DFT results

| Crystal | Symmetry | System | Functional | Remark | Result |
|---|---|---|---|---|---|
| NaNbWO6 | P-421m, No. 113 | -1% (001) biaxial strain | DFT (PBEsol) | - | reciprocal of the direction-averaged inverse hole effective mass 3.135 m₀; E_strained − E_unstrained 2.221 meV per atom; average in-plane stress (σxx + σyy)/2 (tensile > 0) -2.712 GPa |
| AsFCl2 | Cm, No. 8 | - | PBEsol+D3(BJ) | - | reciprocal of the direction-averaged inverse hole effective mass 1.504 m₀ |
| SnGeS2Se2 | Cm, No. 8 | +2% (100) biaxial strain | AK13 | doubtful | reciprocal of the direction-averaged inverse hole effective mass 0.851 m₀ |
| HgTlN3O6 | R3, No. 146 | - | SCAN | doubtful | reciprocal of the direction-averaged inverse hole effective mass 1.337 m₀ |